Simulation summary

low-density amorphous InGaZnO$_{4}$ (5.53 g/cm³), O atom (bonded to 1 In, 1 Ga and 2 Zn at 1.84 to 2.34 Å), defect-free, melt-quenched sample 2 / r2SCAN with semicore states (remark: such values missed their lab check; a learned potential made the glass) / ¹⁷O quadrupole coupling constant (C_Q): 3.62 MHz